First-principles data

Task: estimate the PET-OMat-S (machine-learned potential) result for cubic In3GaSb4 (space group P-43m).
Answer: ΔEf -0.11 eV atom⁻¹

Q: What does PBEsol give for tetragonal Pb2HfTiO6 (space group P4/mmm)?
A: The ΔEf is -2.51 eV atom⁻¹.

Q: What does r2SCAN give for trigonal In3Ga2AlAs6 (space group P3m1) (remark: doubtful: it includes the strain energy of another functional's geometry)?
A: The ΔEf is -0.42 eV atom⁻¹.

Task: estimate the PBE result for orthorhombic Li4Ag4S3O (space group Imm2).
Answer: ΔEf -0.74 eV atom⁻¹

Task: estimate the LDA result for a sheet of 1T-CrTe2 (space group P-3m1) (1 layer) (remark: doubtful: it includes the strain energy of another functional's geometry).
Answer: ΔEf 0.07 eV atom⁻¹

Task: estimate the BLYP result for monoclinic Ti4Ge2Ni5Si (space group C2) (remark: doubtful: it includes the strain energy of another functional's geometry).
Answer: ΔEf -0.26 eV atom⁻¹

When GeP (C2/m) is measured, the formation enthalpy is -21 kJ/mol (298.15 K).
Task: estimate the PBE+D3(BJ) result for monoclinic GeP (germanium monophosphide) (space group C2/m).
Answer: ΔEf -0.02 eV atom⁻¹

Task: estimate the r²SCAN+rVV10 result for InAlPAs (space group R3m) (remark: doubtful: it includes the strain energy of another functional's geometry).
Answer: ΔEf -0.47 eV atom⁻¹